## BeMg3TeS3 (Cm)
WC results
remark: doubtful: it includes the strain energy of another functional's geometry
formation energy referenced to the Cm phases of BeMg<sub>3</sub>Te<sub>4</sub> and BeMg<sub>3</sub>S<sub>4</sub>: 71.87 meV per atom